First-principles data

kyawthuite (SbBiO4) | M06-SX | calculated lowest direct bandgap: 4.269 eV
ScMo5 [Cmmm, #65] | DFT (r2SCAN) (remark: without LO-TO splitting) | highest phonon wavenumber at q = 0 (without LO–TO splitting): 286 cm⁻¹